A neutral O interstitial in Ga7As5Sb2 (P1) (28-atom cell) was studied in r2SCAN+D3(BJ)-ATM, where its calculated widest gap near the Fermi level equals 0.629 eV and its calculated gap between filled and empty levels equals 0.629 eV.

Sn3Ni2RhLa3 (P-62m) was studied in HISS, where its calculated band gap equals 0.00 eV.